DFT results

gaseous B(NMe3), name: (trimethylamine)boron | B2GP-PLYP-D3(BJ)//ωB97X-D3(BJ) (remark: not checked against measurements) | IE_v: 5.36 eV | adiabatic ionisation potential (AIP): 5.16 eV
gas-phase dissociative ionization e⁻ + Ir(allyl)(CO)2 → Ir(allyl)(CO)⁺ + CO + 2 e⁻ | r²SCAN-D4//ωB97X-D3(BJ) (remark: not checked against measurements) | 0 K thermochemical limit for the reaction: 10.34 eV
an isolated pair of neutral Y and Te atoms, lowest electronic state found, head-on collision, by centre-of-mass energy | scalar-relativistic ωB97M-V (remark: not checked against measurements) | apsis of the collision at 1 eV: 2.064 Å | apsis of the collision at 3 eV: 1.988 Å | apsis of the collision at 10 eV: 1.816 Å | apsis of the collision at 30 eV: 1.569 Å | apsis of the collision at 100 eV: 1.244 Å | apsis of the collision at 300 eV: 0.958 Å
amorphous Ta2O5 with 4.7 OH per nm², MoO2Cl2 adsorbed on a full inhibitor layer of butylphosphonic acid (bound by BuPO3H2 + OH* → PC4H10O3* + H2O; 4.7 per nm²), 1.27 nm² cell, gas at 10 Pa | transition-state theory on rev-vdW-DF2//r²SCAN+rVV10 (remark: not checked against measurements; one patch of a glass that a learned potential made; the slab has a lower form; with estimated vibrations) | log10 of the equilibrium fractional coverage by the intact molecule at 400 °C, ignoring reactions: -10.3
monoclinic HfO2 (space group P21/c), F on O's site next to N on O's site, charge -1, spin 1/2, on the O site with 4 Hf at a mean 2.20 Å and the O site with 3 Hf at a mean 2.08 Å, about C1 symmetry | r²SCAN on HSE06 geometries | total fluorine spin population: 0.01 electrons | total hafnium spin population: 0.64 electrons | total nitrogen spin population: 0.00 electrons | total oxygen spin population: 0.35 electrons
Th at the coincidence interface between Ir(111) and bilayer graphene, area per solute 0.83 nm², commensurate at 13:16 surface cells, twist angle of 13.9°, in-plane strains of -0.5% and -0.5% in the graphene | rev-vdW-DF2 (remark: not checked against measurements; an idealized interface, with no sites tried inside the graphene) | solute binding energy at the most stable site relative to a substitutional site in bulk Ir, negative if bound: -4.53 eV
the gas-phase oxidative addition Ir(acac)(cod) + H2 → IrH2(acac)(cod), acac: acetylacetonate, cod: 1,5-cyclooctadiene | PW6B95-D3(BJ)//ωB97X-D3(BJ) (remark: the same calculation in ωB97M-V missed its lab check on transition metals' reaction enthalpies) | Δ_rH(298 K): 10.6 kJ mol⁻¹
gaseous ZrF2(OH)2, name: difluorodihydroxozirconium | ωB97M-V without VV10//ωB97X-D3(BJ) (remark: not checked against measurements) | rotationally averaged electronic polarisability in the static limit: 6.75 Å3
amorphous SiO2 with 4.1 OH per nm², reaction MoF6 → MoF5* + F* at a full inhibitor layer of ethanol (bound by EtOH + OH* → C2H5O* + H2O; 3.4 per nm²), less one molecule per cell,, 1.45 nm² cell, gas at 10 Pa | transition-state theory on r²SCAN+rVV10 (remark: not checked against measurements; one patch of a glass that a learned potential made; the slab has a lower form; with estimated vibrations) | log10 of the frequency factor for reaction of the adsorbed molecule in s⁻¹ at 400 °C: 10.6 | log10(k/s⁻¹) from the adsorbed state at 400 °C: 4.9
the aqueous cleavage of the Ga-N bond of GaCl2(H2O)-NH2 (a cluster model of GaN) by OH⁻, 3 further explicit waters, etchant at 1 mol/L, hydrolysis | LC-ωPBE-D3(BJ)/SMD//B3LYP-D4 (remark: this method missed its lab check; the change with temperature is unreliable; the metal has fewer neighbors than in many solids, so may react far more easily than its film; the metal may hold too few waters; ωB97M-V's barriers on metals are below measured ones) | log10 of the reaction rate per bond in 1/s from the Eyring equation at 80 °C with 1 M etchant: 8.8
isolated slab of 2 cation layers cleaved from bulk rutile SnO2 (P42/mnm) along the (100) plane, clean surface | HSE06 on r²SCAN+rVV10 geometries (remark: not checked against measurements) | γ_surf (mean of both faces): 1.31 J/m2 | relative energy with respect to the bulk rutile phase (P42/mnm): 1247.0 meV per cation | size of the vacuum-level shift from one face to the other: 0.00 eV
gas-phase dissociation InHMe2⁻ → InHMe + CH3⁻ | ωB97M-V//ωB97X-D3(BJ) (remark: not checked against measurements) | 0 K dissociation energy: 2.98 eV
H_ad–W_Mo complex, free-standing 2H-phase MoSe2 single layer | rev-vdW-DF2 (remark: the same atoms are lower as another defect; a lower bound, as the guest's own compounds aren't counted; not checked against measurements) | formation energy in the neutral charge state (Mo-rich, bcc W and H2 gas as the W and H reservoirs): 2.12 eV | formation energy in the neutral charge state (Se-rich, bcc W and H2 gas as the W and H reservoirs): 0.27 eV
wurtzite-phase AlN (0001) layer between two grounded V-terminated VN (111) contacts, 8 cation layers, mismatch taken up by straining the rock-salt VN, abrupt interfaces, no domain walls | PBEsol with a finer k-mesh on r²SCAN+rVV10 geometries (remark: the same calculation in r2SCAN+rVV10 missed its lab check; the electrode is strained by up to 5.6%; an electrode reconstructed; includes any change in the interface's bonding) | n-type Schottky barrier for P away from the electrode relative to P toward it: -1.22 eV
Si(110) slab with one H adsorbed on each Si atom of the top layer, butanethiol adsorbed, 1.25 nm² periodic slab, gas held at 10 Pa | transition-state theory on HSE06-D3(BJ)//r²SCAN+rVV10 (remark: not checked against measurements) | log10 of the equilibrium fractional coverage by the intact molecule at 250 °C, ignoring reactions: -8.6
first transition state in the aqueous oxidation of the Si-Si bond of SiH(SiH3)2-SiH3 (a cluster model of silicon) by HO2⁻, 3 further explicit waters, etchant at 1 mol/L, multistep oxidation; at this point: Si-O forms | ωB97M-V/SMD//B3LYP-D4 | bond order (Wiberg) of the Si–Si linkage to the departing fragment: 0.98 | q_IAO(central Si): 0.00 e | IAO charge q(Si) of the leaving atom: 0.46 e
amorphous SiO2 with one OH group to six Si (modelled as Si36O75H6), reaction Si-O + HF → Si-F + H-O of one molecule with one Si-O bond, at one 1.62 Å bond picked as typical, with the attacked Si bonded to 4 O, and the leaving O to 2 Si at an angle of 142° to the bond | PBE0-D3(BJ) on r²SCAN+rVV10 geometries (remark: not checked against measurements; the glass is a bond-switching model) | energy of the unreacted molecule adjacent to the bond vs. the isolated molecule and guest-free glass: -0.50 eV
polar Pca2₁ Hf0.5Zr0.5O2 containing Mg on 3.12% of cation sites together with compensating O-site vacancies on 1.56% of O sites, film orientation (001), +2% biaxial strain, single quasi-random Zr16Hf15MgO63 supercell, lowest unconstrained path located for switching 32 formula units | r²SCAN+rVV10 (remark: not checked against measurements; the path passes a structure below both polar states; its saddle is one of uniform reversal) | polarization reversal barrier: 16.6 meV per formula unit
2-atom Ag cluster on the bare, p(2×2)-reconstructed Ge(100) surface with buckled dimers, energetically preferred 3D or upright adsorption geometry | r²SCAN+rVV10 (remark: an atom lies within the surface) | r_min(Ag-Ag) within the cluster: 2.71 Å | shortest adsorbate–Ge(surface) distance: 2.47 Å | sum of the Bader charges of the cluster atoms: 0.13 e | net spin magnetisation of the cluster by Hirshfeld partitioning: 0.0 μB | E_adh, frozen free-cluster reference (positive = bound): 2.72 eV
the reaction (CH3)2NNH2* → CH3N(CH2)NH2* + H* on W(110) | harmonic transition-state theory on rev-vdW-DF2 (remark: this method missed its lab check on barriers) | log10 of the forward rate constant in s⁻¹ at 200 °C: 8.9 | log10 of the forward rate constant in s⁻¹ at 300 °C: 9.5 | log10 of the forward rate constant in s⁻¹ at 400 °C: 9.9 | log10 of the reverse rate constant in s⁻¹ at 300 °C, per site at unit coverages: 1.1 | log10 of the reactive sticking coefficient at 300 °C: 0.0
(0001)-oriented β-Si3N4 with 6.0 NH2 and 6.0 NH surface species per nm², cell's unreacted N-H bonds (22, held in place) around the step N-H* + SiH3(NiPr2) → N-SiH3* + HNiPr2, 1.5 nm² surface cell | PBEsol Born charges (remark: not checked against measurements; the product may have lower forms; rough, from few k-points) | combined infrared band strength of their stretches following the step, for polarisation normal to the surface: 210 km/mol
beta-Ga2O3 (space group C2/m), Te on O's site, on the O site with 3 Ga neighbours at a mean 1.91 Å, net spin 1 μB at charge +5 and 0 μB at charge +4 | HISS (remark: it has rearranged away from the named sites; one charge is never the lowest (negative U); the same atoms are lower as another defect; an unsure charge correction; the host also self-traps holes; such values missed their lab check) | vertical valence-band-to-defect transition energy, initial charge +5: 3.02 eV
amorphous AlF3, ligand transfer F* + AlCl(CH3)2 → CH3* + AlFCl(CH3), which hands CH3 to a top Al atom (originally bonded to 5 F), 1.39 nm² supercell | transition-state theory on HSE06-D3(BJ)//r²SCAN+rVV10 (remark: r2SCAN+rVV10 missed its lab check on barriers; a higher saddle may lie on the way; one site of one small amorphous model; the barrier may be largely the molecule's release from another site; the products lie above the transition state) | common logarithm of the elementary-step rate constant in s⁻¹ at 150 °C, referenced to the adsorbed state: -4.7 | common logarithm of the elementary-step rate constant in s⁻¹ at 250 °C, referenced to the adsorbed state: -1.3 | common logarithm of the elementary-step rate constant in s⁻¹ at 350 °C, referenced to the adsorbed state: 0.9
an extra O atom in amorphous Ta75Si25, in one cell, at the most stable site, with nearby atoms Ta 2.07, Ta 2.11, Ta 2.12, Ta 2.14, Ta 2.15 Å away, without zero-point energy | r2SCAN meta-GGA (remark: not checked against measurements; a learned potential made the glass) | energy of solution per solute atom at the most favorable site with respect to gas-phase triplet O2: -4.00 eV